Relaxed structures from a DFT study of AlH2(iPr-amd) adsorbed on Al/Cu-terminated η2-CuAl(001) (axes b < c < a)

They can include metastable forms and reference structures, such as a clean host or a free molecule. Learned potentials proposed many of the starting structures, and made any amorphous part.

A slab (Al73C8Cu66H19N2), relaxed in rev-vdW-DF2 with the first 96 atoms held:
168
Lattice="12.7364 0 0 -3.9308 11.6078 0 0 0 30" pbc="T T F"
Al 2.988 1.012 6
Al 9.356 1.012 6
Cu 0.957 2.48 6.026
Cu 7.325 2.48 6.026
Al 1.677 4.881 6
Al 8.045 4.881 6
Cu -0.354 6.35 6.026
Cu 6.015 6.35 6.026
Al 0.367 8.75 6
Al 6.735 8.75 6
Cu -1.664 10.219 6.026
Cu 4.704 10.219 6.026
Al 0.236 0.08 6.053
Al 6.604 0.08 6.053
Al -1.074 3.949 6.053
Al 5.294 3.949 6.053
Al -2.385 7.819 6.053
Al 3.984 7.819 6.053
Cu 3.058 3.192 7.314
Cu 9.426 3.192 7.314
Cu 1.748 7.061 7.314
Cu 8.116 7.061 7.314
Cu 0.438 10.931 7.314
Cu 6.806 10.931 7.314
Cu 5.284 1.789 7.399
Cu 11.652 1.789 7.399
Cu 3.973 5.659 7.399
Cu 10.341 5.659 7.399
Cu 2.663 9.528 7.399
Cu 9.031 9.528 7.399
Al 0.909 2.464 8.638
Al 7.277 2.464 8.638
Al -0.401 6.334 8.638
Al 5.967 6.334 8.638
Al -1.711 10.203 8.638
Al 4.657 10.203 8.638
Al 3.487 1.181 8.86
Al 9.855 1.181 8.86
Al 2.177 5.05 8.86
Al 8.545 5.05 8.86
Al 0.866 8.919 8.86
Al 7.235 8.919 8.86
Al 4.754 3.767 9.083
Al 11.123 3.767 9.083
Al 3.444 7.636 9.083
Al 9.812 7.636 9.083
Al 2.134 11.505 9.083
Al 8.502 11.505 9.083
Cu 1.69 0.572 10.321
Cu 8.059 0.572 10.321
Cu 0.38 4.442 10.321
Cu 6.748 4.442 10.321
Cu -0.93 8.311 10.321
Cu 5.438 8.311 10.321
Cu 2.605 3.039 10.406
Cu 8.974 3.039 10.406
Cu 1.295 6.908 10.406
Cu 7.663 6.908 10.406
Cu -0.015 10.777 10.406
Cu 6.353 10.777 10.406
Al 3.986 1.35 11.72
Al 10.354 1.35 11.72
Al 0.37 2.282 11.668
Al 6.738 2.282 11.668
Cu 4.707 3.75 11.694
Cu 11.075 3.75 11.694
Al 2.676 5.219 11.72
Al 9.044 5.219 11.72
Al -0.941 6.151 11.668
Al 5.427 6.151 11.668
Cu 3.397 7.62 11.694
Cu 9.765 7.62 11.694
Al 1.366 9.088 11.72
Al 7.734 9.088 11.72
Al -2.251 10.02 11.668
Al 4.117 10.02 11.668
Cu 2.086 11.489 11.694
Cu 8.455 11.489 11.694
Cu 1.75 0.593 12.982
Cu 8.119 0.593 12.982
Cu 0.44 4.462 12.982
Cu 6.808 4.462 12.982
Cu -0.87 8.331 12.982
Cu 5.498 8.331 12.982
Cu 2.666 3.059 13.067
Cu 9.034 3.059 13.067
Cu 1.355 6.928 13.067
Cu 7.723 6.928 13.067
Cu 0.045 10.798 13.067
Cu 6.413 10.798 13.067
Al 4.659 3.734 14.305
Al 11.028 3.734 14.305
Al 3.349 7.604 14.305
Al 9.717 7.604 14.305
Al 2.039 11.473 14.305
Al 8.407 11.473 14.305
Al 0.857 2.443 14.549
Al 7.203 2.445 14.522
Al -0.455 6.317 14.548
Al -1.78 10.177 14.549
Al 5.937 6.345 14.608
Al 4.618 10.164 14.566
Al 3.419 1.148 14.782
Al 9.796 1.198 14.75
Al 2.124 5.034 14.766
Al 8.502 5.003 14.759
Al 0.802 8.904 14.764
Al 7.184 8.9 14.754
Cu 7.597 0.425 16.117
Cu 5.439 1.83 16.07
Cu 11.81 1.839 16.064
Cu 4.122 5.739 16.098
Cu 10.496 5.709 16.066
Cu 2.818 9.56 16.058
Cu 9.17 9.566 16.087
Cu 1.207 0.401 16.191
Cu -0.08 4.291 16.159
Cu 6.279 4.286 16.159
Cu -1.413 8.143 16.186
Cu 4.96 8.136 16.244
Al 3.941 3.488 17.046
Al 8.998 7.344 17.141
Al 7.681 11.222 17.123
Al 10.4 3.517 17.17
Al 1.391 11.24 17.161
Cu 3.324 1.113 17.299
Cu 9.709 1.159 17.268
Al 1.315 2.609 17.333
Al 7.722 2.603 17.27
Cu 2.017 5.01 17.277
Cu 8.416 4.965 17.274
Al 0.064 6.496 17.303
Cu 7.037 8.825 17.273
Cu 0.706 8.874 17.269
Al -1.291 10.337 17.32
Al 2.738 7.423 17.393
Al 5.007 10.446 17.4
Al 6.381 6.327 17.555
Al 5.048 8.306 18.931
H 3.411 7.798 19.02
H 4.481 9.959 19.002
H 4.037 5.241 19.203
H 6.145 3.753 19.434
N 5.689 6.426 19.514
H 8.456 9.952 19.68
C 4.772 5.348 20.022
H 4.652 3.199 20.231
C 5.428 3.982 20.236
N 6.325 8.348 20.447
H 6.269 11.106 20.37
C 6.509 7.05 20.46
H 8.222 5.824 20.555
H 9.08 8.578 20.61
C 8.514 9.518 20.69
H 3.489 6.756 21.096
H 5.954 3.911 21.199
C 4.004 5.799 21.264
C 7.52 6.305 21.261
C 7.108 9.302 21.254
H 9.075 10.208 21.337
C 6.343 10.619 21.355
H 3.24 5.047 21.51
H 5.325 10.462 21.74
H 7.049 5.498 21.837
H 8.08 6.953 21.944
H 6.87 11.304 22.034
H 4.664 5.902 22.14
H 7.193 8.872 22.269

A slab (Al73C8Cu66H19N2), relaxed in rev-vdW-DF2 with the first 96 atoms held:
168
Lattice="12.7364 0 0 -3.9308 11.6078 0 0 0 30" pbc="T T F"
Al 2.988 1.012 6
Al 9.356 1.012 6
Cu 0.957 2.48 6.026
Cu 7.325 2.48 6.026
Al 1.677 4.881 6
Al 8.045 4.881 6
Cu -0.354 6.35 6.026
Cu 6.015 6.35 6.026
Al 0.367 8.75 6
Al 6.735 8.75 6
Cu -1.664 10.219 6.026
Cu 4.704 10.219 6.026
Al 0.236 0.08 6.053
Al 6.604 0.08 6.053
Al -1.074 3.949 6.053
Al 5.294 3.949 6.053
Al -2.385 7.819 6.053
Al 3.984 7.819 6.053
Cu 3.058 3.192 7.314
Cu 9.426 3.192 7.314
Cu 1.748 7.061 7.314
Cu 8.116 7.061 7.314
Cu 0.438 10.931 7.314
Cu 6.806 10.931 7.314
Cu 5.284 1.789 7.399
Cu 11.652 1.789 7.399
Cu 3.973 5.659 7.399
Cu 10.341 5.659 7.399
Cu 2.663 9.528 7.399
Cu 9.031 9.528 7.399
Al 0.909 2.464 8.638
Al 7.277 2.464 8.638
Al -0.401 6.334 8.638
Al 5.967 6.334 8.638
Al -1.711 10.203 8.638
Al 4.657 10.203 8.638
Al 3.487 1.181 8.86
Al 9.855 1.181 8.86
Al 2.177 5.05 8.86
Al 8.545 5.05 8.86
Al 0.866 8.919 8.86
Al 7.235 8.919 8.86
Al 4.754 3.767 9.083
Al 11.123 3.767 9.083
Al 3.444 7.636 9.083
Al 9.812 7.636 9.083
Al 2.134 11.505 9.083
Al 8.502 11.505 9.083
Cu 1.69 0.572 10.321
Cu 8.059 0.572 10.321
Cu 0.38 4.442 10.321
Cu 6.748 4.442 10.321
Cu -0.93 8.311 10.321
Cu 5.438 8.311 10.321
Cu 2.605 3.039 10.406
Cu 8.974 3.039 10.406
Cu 1.295 6.908 10.406
Cu 7.663 6.908 10.406
Cu -0.015 10.777 10.406
Cu 6.353 10.777 10.406
Al 3.986 1.35 11.72
Al 10.354 1.35 11.72
Al 0.37 2.282 11.668
Al 6.738 2.282 11.668
Cu 4.707 3.75 11.694
Cu 11.075 3.75 11.694
Al 2.676 5.219 11.72
Al 9.044 5.219 11.72
Al -0.941 6.151 11.668
Al 5.427 6.151 11.668
Cu 3.397 7.62 11.694
Cu 9.765 7.62 11.694
Al 1.366 9.088 11.72
Al 7.734 9.088 11.72
Al -2.251 10.02 11.668
Al 4.117 10.02 11.668
Cu 2.086 11.489 11.694
Cu 8.455 11.489 11.694
Cu 1.75 0.593 12.982
Cu 8.119 0.593 12.982
Cu 0.44 4.462 12.982
Cu 6.808 4.462 12.982
Cu -0.87 8.331 12.982
Cu 5.498 8.331 12.982
Cu 2.666 3.059 13.067
Cu 9.034 3.059 13.067
Cu 1.355 6.928 13.067
Cu 7.723 6.928 13.067
Cu 0.045 10.798 13.067
Cu 6.413 10.798 13.067
Al 4.659 3.734 14.305
Al 11.028 3.734 14.305
Al 3.349 7.604 14.305
Al 9.717 7.604 14.305
Al 2.039 11.473 14.305
Al 8.407 11.473 14.305
Al 0.855 2.449 14.547
Al -1.774 10.176 14.537
Al 4.587 10.17 14.521
Al 7.224 2.471 14.567
Al -0.459 6.311 14.561
Al 5.949 6.303 14.608
Al 9.819 1.131 14.751
Al 3.43 1.158 14.76
Al 2.121 5.032 14.77
Al 8.493 5.037 14.753
Al 0.793 8.902 14.782
Al 7.172 8.931 14.758
Cu 7.604 0.407 16.117
Cu 11.809 1.842 16.065
Cu 5.429 1.857 16.058
Cu 4.139 5.682 16.1
Cu 10.478 5.708 16.087
Cu 2.812 9.587 16.07
Cu 9.186 9.58 16.062
Cu 1.233 0.419 16.155
Cu -0.103 4.273 16.189
Cu 6.263 4.291 16.246
Cu -1.415 8.142 16.193
Cu 4.971 8.146 16.158
Al 2.629 7.358 17.048
Al 10.304 3.486 17.124
Al 8.987 7.367 17.136
Al 1.388 11.261 17.163
Al 7.78 11.261 17.17
Cu 3.342 1.119 17.27
Cu 9.729 1.103 17.268
Al 1.38 2.611 17.302
Cu 2.02 4.979 17.278
Cu 8.336 4.997 17.27
Al 0.007 6.463 17.341
Cu 0.698 8.871 17.299
Cu 7.082 8.904 17.273
Al -1.289 10.351 17.309
Al 5.095 10.359 17.27
Al 7.709 2.482 17.4
Al 4.067 3.505 17.396
Al 6.292 6.585 17.551
Al 6.442 4.204 18.932
H 6.995 2.548 19.002
H 4.832 3.614 19.022
H 3.78 6.02 19.213
H 4.544 8.485 19.43
N 5.814 6.087 19.513
H 10.162 4.977 19.664
C 4.433 6.386 20.027
C 4.122 7.87 20.238
H 3.03 8.018 20.241
H 9.128 2.731 20.356
N 7.493 4.952 20.44
C 6.85 6.094 20.452
H 7.476 8.107 20.53
H 9.82 6.449 20.591
C 9.944 5.359 20.673
H 4.28 4.491 21.11
C 8.699 4.673 21.242
C 7.208 7.305 21.243
H 4.504 8.25 21.197
C 8.896 3.163 21.342
H 10.81 5.155 21.319
C 4.107 5.565 21.275
H 3.045 5.697 21.529
H 7.995 2.667 21.732
H 6.346 7.67 21.816
H 8.046 7.133 21.927
H 9.735 2.941 22.016
H 4.701 5.888 22.145
H 8.508 5.066 22.257

A slab (Al73C8Cu66H19N2), relaxed in rev-vdW-DF2 with the first 96 atoms held:
168
Lattice="12.7364 0 0 -3.9308 11.6078 0 0 0 30" pbc="T T F"
Al 2.988 1.012 6
Al 9.356 1.012 6
Cu 0.957 2.48 6.026
Cu 7.325 2.48 6.026
Al 1.677 4.881 6
Al 8.045 4.881 6
Cu -0.354 6.35 6.026
Cu 6.015 6.35 6.026
Al 0.367 8.75 6
Al 6.735 8.75 6
Cu -1.664 10.219 6.026
Cu 4.704 10.219 6.026
Al 0.236 0.08 6.053
Al 6.604 0.08 6.053
Al -1.074 3.949 6.053
Al 5.294 3.949 6.053
Al -2.385 7.819 6.053
Al 3.984 7.819 6.053
Cu 3.058 3.192 7.314
Cu 9.426 3.192 7.314
Cu 1.748 7.061 7.314
Cu 8.116 7.061 7.314
Cu 0.438 10.931 7.314
Cu 6.806 10.931 7.314
Cu 5.284 1.789 7.399
Cu 11.652 1.789 7.399
Cu 3.973 5.659 7.399
Cu 10.341 5.659 7.399
Cu 2.663 9.528 7.399
Cu 9.031 9.528 7.399
Al 0.909 2.464 8.638
Al 7.277 2.464 8.638
Al -0.401 6.334 8.638
Al 5.967 6.334 8.638
Al -1.711 10.203 8.638
Al 4.657 10.203 8.638
Al 3.487 1.181 8.86
Al 9.855 1.181 8.86
Al 2.177 5.05 8.86
Al 8.545 5.05 8.86
Al 0.866 8.919 8.86
Al 7.235 8.919 8.86
Al 4.754 3.767 9.083
Al 11.123 3.767 9.083
Al 3.444 7.636 9.083
Al 9.812 7.636 9.083
Al 2.134 11.505 9.083
Al 8.502 11.505 9.083
Cu 1.69 0.572 10.321
Cu 8.059 0.572 10.321
Cu 0.38 4.442 10.321
Cu 6.748 4.442 10.321
Cu -0.93 8.311 10.321
Cu 5.438 8.311 10.321
Cu 2.605 3.039 10.406
Cu 8.974 3.039 10.406
Cu 1.295 6.908 10.406
Cu 7.663 6.908 10.406
Cu -0.015 10.777 10.406
Cu 6.353 10.777 10.406
Al 3.986 1.35 11.72
Al 10.354 1.35 11.72
Al 0.37 2.282 11.668
Al 6.738 2.282 11.668
Cu 4.707 3.75 11.694
Cu 11.075 3.75 11.694
Al 2.676 5.219 11.72
Al 9.044 5.219 11.72
Al -0.941 6.151 11.668
Al 5.427 6.151 11.668
Cu 3.397 7.62 11.694
Cu 9.765 7.62 11.694
Al 1.366 9.088 11.72
Al 7.734 9.088 11.72
Al -2.251 10.02 11.668
Al 4.117 10.02 11.668
Cu 2.086 11.489 11.694
Cu 8.455 11.489 11.694
Cu 1.75 0.593 12.982
Cu 8.119 0.593 12.982
Cu 0.44 4.462 12.982
Cu 6.808 4.462 12.982
Cu -0.87 8.331 12.982
Cu 5.498 8.331 12.982
Cu 2.666 3.059 13.067
Cu 9.034 3.059 13.067
Cu 1.355 6.928 13.067
Cu 7.723 6.928 13.067
Cu 0.045 10.798 13.067
Cu 6.413 10.798 13.067
Al 4.659 3.734 14.305
Al 11.028 3.734 14.305
Al 3.349 7.604 14.305
Al 9.717 7.604 14.305
Al 2.039 11.473 14.305
Al 8.407 11.473 14.305
Al 7.21 2.438 14.55
Al -0.474 6.314 14.522
Al 5.914 6.312 14.547
Al 4.603 10.186 14.548
Al 0.871 2.427 14.566
Al -1.746 10.212 14.602
Al 2.119 5.067 14.747
Al 3.433 1.16 14.763
Al 9.793 1.165 14.763
Al 8.478 5.019 14.781
Al 0.825 8.875 14.753
Al 7.182 8.903 14.766
Cu 5.424 1.827 16.088
Cu 11.808 1.821 16.059
Cu -0.081 4.293 16.118
Cu 4.134 5.706 16.065
Cu 10.498 5.7 16.07
Cu 2.818 9.581 16.067
Cu 9.179 9.609 16.096
Cu 1.216 0.401 16.246
Cu 7.576 0.405 16.183
Cu 6.269 4.272 16.186
Cu -1.398 8.154 16.155
Cu 4.979 8.161 16.158
Al 3.942 3.481 17.128
Al 9.006 7.36 17.055
Al 10.38 3.501 17.16
Al 2.722 7.385 17.166
Al 1.325 11.218 17.156
Cu 3.294 1.092 17.289
Cu 9.694 1.136 17.268
Al 7.698 2.599 17.322
Cu 2.032 5.025 17.262
Cu 8.384 4.984 17.3
Al 0.045 6.472 17.268
Al 6.377 6.479 17.329
Cu 0.739 8.835 17.263
Cu 7.077 8.879 17.277
Al 5.123 10.365 17.301
Al 1.26 2.705 17.405
Al 7.794 11.291 17.391
Al -1.297 10.204 17.533
Al 1.28 0.565 18.946
H 12.383 0.058 19.023
H 0.725 2.226 19.011
H 9.147 9.056 19.223
H -1.465 7.626 19.462
N -1.968 10.305 19.473
H 3.211 3.167 19.897
C -2.849 9.218 20.028
C -2.135 7.892 20.293
H 9.855 7.089 20.396
H 0.422 9.461 20.36
C -1.115 10.925 20.397
N 2.546 0.596 20.486
C 2.983 2.97 20.955
H 1.918 3.193 21.119
C 0.011 10.205 21.061
H 8.58 10.625 21.08
H 4.382 1.354 21.169
H -1.544 7.916 21.221
C 3.303 1.531 21.335
C 9.126 9.689 21.267
H 0.807 10.897 21.366
H 3.582 3.659 21.567
H 8.389 8.923 21.553
H -0.335 9.667 21.958
H -2.936 9.841 22.126
C 2.964 1.272 22.806
H 1.887 1.427 22.975
H 3.217 0.25 23.119
H 3.518 1.973 23.447

A slab (Al73C8Cu66H19N2), relaxed in rev-vdW-DF2 with the first 96 atoms held:
168
Lattice="12.7364 0 0 -3.9308 11.6078 0 0 0 30" pbc="T T F"
Al 2.988 1.012 6
Al 9.356 1.012 6
Cu 0.957 2.48 6.026
Cu 7.325 2.48 6.026
Al 1.677 4.881 6
Al 8.045 4.881 6
Cu -0.354 6.35 6.026
Cu 6.015 6.35 6.026
Al 0.367 8.75 6
Al 6.735 8.75 6
Cu -1.664 10.219 6.026
Cu 4.704 10.219 6.026
Al 0.236 0.08 6.053
Al 6.604 0.08 6.053
Al -1.074 3.949 6.053
Al 5.294 3.949 6.053
Al -2.385 7.819 6.053
Al 3.984 7.819 6.053
Cu 3.058 3.192 7.314
Cu 9.426 3.192 7.314
Cu 1.748 7.061 7.314
Cu 8.116 7.061 7.314
Cu 0.438 10.931 7.314
Cu 6.806 10.931 7.314
Cu 5.284 1.789 7.399
Cu 11.652 1.789 7.399
Cu 3.973 5.659 7.399
Cu 10.341 5.659 7.399
Cu 2.663 9.528 7.399
Cu 9.031 9.528 7.399
Al 0.909 2.464 8.638
Al 7.277 2.464 8.638
Al -0.401 6.334 8.638
Al 5.967 6.334 8.638
Al -1.711 10.203 8.638
Al 4.657 10.203 8.638
Al 3.487 1.181 8.86
Al 9.855 1.181 8.86
Al 2.177 5.05 8.86
Al 8.545 5.05 8.86
Al 0.866 8.919 8.86
Al 7.235 8.919 8.86
Al 4.754 3.767 9.083
Al 11.123 3.767 9.083
Al 3.444 7.636 9.083
Al 9.812 7.636 9.083
Al 2.134 11.505 9.083
Al 8.502 11.505 9.083
Cu 1.69 0.572 10.321
Cu 8.059 0.572 10.321
Cu 0.38 4.442 10.321
Cu 6.748 4.442 10.321
Cu -0.93 8.311 10.321
Cu 5.438 8.311 10.321
Cu 2.605 3.039 10.406
Cu 8.974 3.039 10.406
Cu 1.295 6.908 10.406
Cu 7.663 6.908 10.406
Cu -0.015 10.777 10.406
Cu 6.353 10.777 10.406
Al 3.986 1.35 11.72
Al 10.354 1.35 11.72
Al 0.37 2.282 11.668
Al 6.738 2.282 11.668
Cu 4.707 3.75 11.694
Cu 11.075 3.75 11.694
Al 2.676 5.219 11.72
Al 9.044 5.219 11.72
Al -0.941 6.151 11.668
Al 5.427 6.151 11.668
Cu 3.397 7.62 11.694
Cu 9.765 7.62 11.694
Al 1.366 9.088 11.72
Al 7.734 9.088 11.72
Al -2.251 10.02 11.668
Al 4.117 10.02 11.668
Cu 2.086 11.489 11.694
Cu 8.455 11.489 11.694
Cu 1.75 0.593 12.982
Cu 8.119 0.593 12.982
Cu 0.44 4.462 12.982
Cu 6.808 4.462 12.982
Cu -0.87 8.331 12.982
Cu 5.498 8.331 12.982
Cu 2.666 3.059 13.067
Cu 9.034 3.059 13.067
Cu 1.355 6.928 13.067
Cu 7.723 6.928 13.067
Cu 0.045 10.798 13.067
Cu 6.413 10.798 13.067
Al 4.659 3.734 14.305
Al 11.028 3.734 14.305
Al 3.349 7.604 14.305
Al 9.717 7.604 14.305
Al 2.039 11.473 14.305
Al 8.407 11.473 14.305
Al 0.842 2.439 14.548
Al -0.454 6.311 14.547
Al 5.893 6.314 14.522
Al -1.764 10.186 14.548
Al 7.239 2.424 14.567
Al 4.624 10.215 14.608
Al 9.807 1.164 14.75
Al 8.487 5.068 14.75
Al 3.423 1.166 14.763
Al 2.11 5.019 14.782
Al 0.814 8.902 14.766
Al 7.192 8.873 14.756
Cu 5.437 1.82 16.057
Cu 11.793 1.832 16.085
Cu 6.289 4.293 16.117
Cu 4.13 5.7 16.071
Cu 10.502 5.705 16.063
Cu 2.811 9.605 16.097
Cu 9.188 9.577 16.063
Cu 1.207 0.405 16.183
Cu -0.099 4.272 16.189
Cu -1.389 8.158 16.157
Cu 4.969 8.156 16.161
Cu 7.579 0.396 16.258
Al 10.317 3.488 17.146
Al 2.64 7.36 17.062
Al 7.689 11.213 17.131
Al 4.013 3.5 17.16
Al 9.094 7.386 17.169
Cu 3.323 1.135 17.267
Cu 9.665 1.095 17.261
Al 1.331 2.6 17.319
Cu 2.017 4.984 17.3
Cu 8.404 5.031 17.268
Al 0.008 6.476 17.33
Al 6.414 6.471 17.267
Cu 7.109 8.832 17.269
Cu 0.706 8.873 17.277
Al -1.252 10.361 17.304
Al 7.634 2.715 17.403
Al 1.41 11.281 17.38
Al 5.079 10.2 17.549
Al 7.61 0.548 18.888
H 5.99 0.034 19.026
H 7.096 2.227 18.998
H 2.811 9.055 19.245
H 5.015 7.677 19.513
N 4.411 10.315 19.514
H 11.399 1.619 19.729
C 3.551 9.208 20.053
N 8.919 0.688 20.333
H 3.525 7.054 20.26
C 4.262 7.872 20.29
H 9.229 2.695 20.433
C 5.225 11.01 20.419
H 7.085 10.021 20.519
C 11.141 1.815 20.781
C 9.621 1.813 20.97
H 11.533 2.81 21.042
H 2.215 10.581 21.109
C 6.283 10.33 21.217
H 4.756 7.826 21.273
C 2.779 9.655 21.295
H 11.655 1.079 21.414
H 2.058 8.874 21.578
H 5.897 9.412 21.675
H 6.706 10.973 21.994
H 3.451 9.818 22.154
C 9.198 1.938 22.436
H 8.103 1.98 22.523
H 9.615 2.859 22.866
H 9.56 1.089 23.035
